Calculated properties

Task: estimate the PBEsol result for monoclinic CuInW2O8 (C2/c, monoclinic).
Answer: hole mass (harmonic mean over directions) 1.579 m_e

Task: estimate the r2SCAN result for cubic GaAl3N4 (P-43m, cubic).
Answer: hole mass (harmonic mean over directions) 0.642 m_e

Task: estimate the r2SCAN result for trigonal B5AlN6 (P31m, trigonal).
Answer: hole mass (harmonic mean over directions) 0.721 m_e

Q: What does PBE+D3(BJ) give for Ga4SeS3 (P-6m2)?
A: The hole mass (harmonic mean over directions) is 0.355 m_e and the energy relative to the P3m1 order is 0.018 meV/atom.

Task: estimate the PBE+D3(BJ) result for orthorhombic CsCNO (Pnma, orthorhombic).
Answer: hole mass (harmonic mean over directions) 3.220 m_e

Q: What does optB88-vdW give for tetragonal Ga2Al2PAs3 (P-4m2, tetragonal) (+0.5% biaxial strain in the (001) plane)?
A: The hole mass (harmonic mean over directions) is 0.184 m_e.

Task: estimate the r2SCAN result for trigonal AlBN2 (P3m1, trigonal).
Answer: hole mass (harmonic mean over directions) 0.886 m_e

Q: What does PBEsol give for cubic CdZnSc4O8 (F-43m, cubic)?
A: The hole mass (harmonic mean over directions) is 0.912 m_e, the shear modulus (Hill average) is 64.07 GPa, the Young's modulus (Hill average) is 169.2 GPa, the elastic constant C11 is 219.0 GPa and the elastic constant C12 is 125.5 GPa.

Q: What does MS2 give for cubic boron monoarsenide (at 3 GPa)?
A: The hole mass (harmonic mean over directions) is 0.256 m_e.

Task: estimate the r2SCAN+D3(BJ) result for monoclinic Sn2S3Se (Cm, monoclinic) (at 6 GPa) (remark: doubtful).
Answer: hole mass (harmonic mean over directions) 0.706 m_e

Q: What does PBE+D3(BJ) give for tetragonal KYScTaO6 (P4mm, tetragonal) (remark: doubtful)?
A: The hole mass (harmonic mean over directions) is 1.820 m_e.

Q: What does PBE give for monoclinic PbSrZr2O6 (Cm, monoclinic) (remark: doubtful)?
A: The hole mass (harmonic mean over directions) is 1.642 m_e.

Q: What does PBEsol give for tetragonal Li2VNbO6 (P4/m, tetragonal)?
A: The hole mass (harmonic mean over directions) is 1.792 m_e, the shear modulus (Hill average) is 106.8 GPa, the Young's modulus (Hill average) is 261.9 GPa, the elastic constant C11 is 259.9 GPa and the elastic constant C12 is 107.6 GPa.

Q: What does PBE give for rhombohedral Gd2GaAlO6 (R-3, rhombohedral) (remark: doubtful)?
A: The hole mass (harmonic mean over directions) is 1.096 m_e.

Task: estimate the PBE result for rhombohedral Ga5P3As2 (R3m, rhombohedral) (-4.5% uniaxial strain along [1-100], other dimensions held).
Answer: hole mass (harmonic mean over directions) 0.175 m_e, energy relative to the unstrained cell 21.27 meV/atom and uniaxial stress, positive in tension -6.913 GPa

Q: What does LDA (VWN) give for hexagonal LiCuS (P63/mmc, hexagonal) (+3% biaxial strain in the (0001) plane, other dimensions held)?
A: The hole mass (harmonic mean over directions) is 0.216 m_e.

Q: What does AM05 give for monoclinic AlB5P6 (Cm, monoclinic)?
A: The hole mass (harmonic mean over directions) is 0.299 m_e.

Q: What does PBE give for 21R-carborundum (R3m, rhombohedral) (+3.6% biaxial strain in the (0001) plane)?
A: The hole mass (harmonic mean over directions) is 0.508 m_e, the energy relative to the unstrained cell is 44.94 meV/atom and the mean in-plane stress, positive in tension is 17.78 GPa.
As measured, unstrained SiC (phase not stated) has a hole mass of 1 m_e.

Task: estimate the GLLB-SC result for rhombohedral BaHgF4 (R-3m, rhombohedral) (remark: doubtful).
Answer: hole mass (harmonic mean over directions) 3.201 m_e

Task: estimate the PBE+D3(BJ) result for hexagonal MoSSe (P-6m2, hexagonal) (+6.75% shear strain between [11-20] and [1-100]).
Answer: hole mass (harmonic mean over directions) 0.782 m_e, energy relative to the unstrained cell 21.11 meV/atom and shear stress 5.385 GPa

Q: What does mBJ give for monoclinic KNaH4N2 (Pm, monoclinic) (at 3 GPa) (remark: doubtful)?
A: The hole mass (harmonic mean over directions) is 2.117 m_e.

Q: What does r2SCAN give for monoclinic iodic anhydride (I2O5) (P21/c, monoclinic) (+3% biaxial strain in the (010) plane) (remark: doubtful)?
A: The hole mass (harmonic mean over directions) is 2.918 m_e.

Q: What does LDA give for Sc3InN4 (Cmmm) (-2.4% biaxial strain in the (001) plane)?
A: The hole mass (harmonic mean over directions) is 0.358 m_e, the energy relative to the unstrained cell is 19.59 meV/atom and the mean in-plane stress, positive in tension is -12.17 GPa.

Task: estimate the PBEsol result for tetragonal RbKHg2F6 (P4/mmm, tetragonal) (remark: doubtful).
Answer: hole mass (harmonic mean over directions) 0.815 m_e

Task: estimate the PBE result for Sc4Ti3O12 (R-3).
Answer: hole mass (harmonic mean over directions) 1.010 m_e, shear modulus (Hill average) 98.14 GPa, Young's modulus (Hill average) 249.6 GPa, elastic constant C11 358.6 GPa and elastic constant C12 162.9 GPa

Q: What does LDA give for trigonal ScGe2SbTe5 (P3m1, trigonal) (+2.25% shear strain between [11-20] and [0001])?
A: The hole mass (harmonic mean over directions) is 0.111 m_e.

Task: estimate the PBE result for trigonal Al4AsSb3 (P3m1, trigonal) (remark: doubtful: the gap is so narrow that the bands may be inverted).
Answer: hole mass (harmonic mean over directions) 0.183 m_e

Q: What does PBE give for cubic perovskite lanthanum aluminium oxide (+3% uniaxial strain along [110])?
A: The hole mass (harmonic mean over directions) is 0.937 m_e, the energy relative to the unstrained cell is 9.339 meV/atom and the uniaxial stress, positive in tension is 9.077 GPa.

Task: estimate the PBE+U result for orthorhombic Cs2LiVO4 (Cmc21, orthorhombic) (-1% biaxial strain in the (001) plane) (remark: doubtful).
Answer: hole mass (harmonic mean over directions) 4.059 m_e

Task: estimate the LDA result for rhombohedral Ba2BiTaO6 (+2% biaxial strain in the (0001) plane, other dimensions held) (remark: doubtful).
Answer: hole mass (harmonic mean over directions) 0.460 m_e

Task: estimate the r2SCAN+D3(BJ) result for W4S3Se5 (P3m1) (-1% biaxial strain in the (0001) plane).
Answer: hole mass (harmonic mean over directions) 0.872 m_e, energy relative to the unstrained cell 3.457 meV/atom and mean in-plane stress, positive in tension -2.784 GPa

Q: What does GLLB-SC give for trigonal CdZnS2 (P3m1, trigonal) (+1.5% uniaxial strain along [1-100], other dimensions held)?
A: The hole mass (harmonic mean over directions) is 0.567 m_e.